Simulation summary

Crystal & Case & Functional & Remark & Thermodynamic transition level ε(0/-1) relative to the valence band maximum of amorphous HfO$_{2}$ [eV] \\
\hline
Al_Hf defect near the interface between amorphous HfO$_{2}$ and the amorphous Al$_{2}$O$_{3}$ beneath it & 5.5 Å into the amorphous HfO2 from interface 2, at a site bonded to 6 O & TASK & one site in one model; a metastable level in HSE06; the glass itself may hold the carrier; the same calculation in HSE06 missed its lab check & 0.03 \\